Compound	Symmetry	System	Method	Effective mass of electrons [m0]	experimental value
SrSc2HfO6	#155	-	PBEsol	0.51	-
SrGa2As2	#14	-	PBE+D3(BJ)	0.32	-
ordered ZnSe0.5Te0.5	#6	-1.5% biaxial strain in the (001) plane	r²SCAN	0.12	-
SiO2	P6422	+4.5% biaxial strain in the (0001) plane	PBE	0.51	SiO2 (amorphous): electron mass = 0.5 m_e (film, tunnelling effective mass, thermally grown thin oxide, Fowler-Nordheim tunnelling)